First-principles data

Crystal & Case & Method & Result \\
\hline
aqueous [Ru(C3H2O4)2(H2O)2]²⁻ & octahedral, singlet, ligand bound by 4 carboxyl O; ligand, in any protonation state: malonate & ωB97M-V/SMD//B3LYP-D4 with no outer waters & E(HOMO) -7.165 eV; lowest unoccupied molecular orbital (LUMO) energy (state may be diffuse) 0.773 eV; ΔE$_{solv}$ (continuum model) -846.9 kJ/mol; dipole moment (origin at the center of mass) 16.29 D \\
monocation [Cu(C$_9$H$_6$NO)(H$_2$O)$_4$]⁺ in water solution & octahedral, doublet, ligand bound by 1 phenolic O and 1 ring N; ligand, in any protonation state: 8-hydroxyquinolinate & ωB97M-V/SMD//B3LYP-D4 with no outer waters & E(HOMO) -7.863 eV; lowest unoccupied molecular orbital (LUMO) energy (state may be diffuse) -0.355 eV; ΔE$_{solv}$ (continuum model) -283.0 kJ/mol; dipole moment (origin at the center of mass) 9.93 D \\
monoanion [Pb(C$_3$H$_2$O$_4$)(OH)(H$_2$O)$_2$]⁻ in water solution & distorted seesaw, singlet, ligand bound by 1 carboxyl O; ligand, in any protonation state: malonate & ωB97M-V/SMD//B3LYP-D4 with no outer waters & E(HOMO) -9.527 eV; lowest unoccupied molecular orbital (LUMO) energy (state may be diffuse) 0.823 eV; ΔE$_{solv}$ (continuum model) -360.6 kJ/mol; dipole moment (origin at the center of mass) 21.94 D \\
[Sc(C$_3$H$_2$O$_4$)(OH)(H$_2$O)$_4$] in aqueous solution & pentagonal bipyramidal, singlet, ligand bound by 2 carboxyl O; ligand, in any protonation state: malonate & ωB97M-V/SMD//B3LYP-D4 with no outer waters & E(HOMO) -9.856 eV; lowest unoccupied molecular orbital (LUMO) energy (state may be diffuse) 0.493 eV; ΔE$_{solv}$ (continuum model) -315.2 kJ/mol; μ 26.60 D \\
monoanion [Y(C$_6$H$_4$O$_7$)(H$_2$O)$_5$]⁻ in water solution & dodecahedral, singlet, ligand bound by 1 alcohol O and 2 carboxyl O; ligand, in any protonation state: citrate & ωB97M-V/SMD//B3LYP-D4 with no outer waters & E(HOMO) -8.820 eV; lowest unoccupied molecular orbital (LUMO) energy (state may be diffuse) 0.546 eV; ΔE$_{solv}$ (continuum model) -628.1 kJ/mol; dipole moment (origin at the center of mass) 36.93 D \\
[Pb(H$_2$PO$_4$)$_2$(H$_2$O)$_3$] in aqueous solution & roughly square pyramidal, singlet, ligand bound by 2 phosphoryl O, protonated at phosphoryl O ×4; ligand, in any protonation state: phosphate & ωB97M-V/SMD//B3LYP-D4 with no outer waters & E(HOMO) -10.440 eV; lowest unoccupied molecular orbital (LUMO) energy (state may be diffuse) 0.662 eV; ΔE$_{solv}$ (continuum model) -208.5 kJ/mol; μ 14.13 D \\
[Zr(C$_2$H$_5$O$_2$)(OH)(H$_2$O)$_5$]2+ in water & distorted capped octahedral, singlet, ligand bound by 1 alcohol O, protonated at alcohol O; ligand, in any protonation state: ethylene glycol & ωB97M-V/SMD//B3LYP-D4 with no outer waters & E(HOMO) -10.599 eV; lowest unoccupied molecular orbital (LUMO) energy (state may be diffuse) 0.409 eV; ΔE$_{solv}$ (continuum model) -889.5 kJ/mol; dipole moment (origin at the center of mass) 10.14 D \\